Calculated properties

cubic perovskite strontium metasilicate, Si-site Nb, dopant: Nb, 25%; HSE06 (remark: doubtful: the run may have ended in a false, metastable or unconverged electronic or spin state); theoretical largest Eg near the Fermi energy: 3.190 eV; theoretical electronic gap between occupied and empty levels: 0.315 eV
Ag2CO3 (space group P21/m), As substituting for C, 25% As; r2SCAN+SOC; theoretical largest Eg near the Fermi energy: 0.201 eV; theoretical electronic gap between occupied and empty levels: 0.000 eV [measured: undoped Ag2CO3 (monoclinic, P21/m): band gap 2.5 eV]
double perovskite Cs2NaSbCl6 (space group Fm-3m), neutral Cs vacancy, 30-atom cell; PBEsol; theoretical largest Eg near the Fermi energy: 2.815 eV; theoretical electronic gap between occupied and empty levels: 0.000 eV
Al3Ga3In2P8 (space group Pm), neutral Al-site vacancy (site 1 of 3), 32-site supercell; r2SCAN+rVV10; theoretical largest Eg near the Fermi energy: 1.351 eV; theoretical electronic gap between occupied and empty levels: 0.000 eV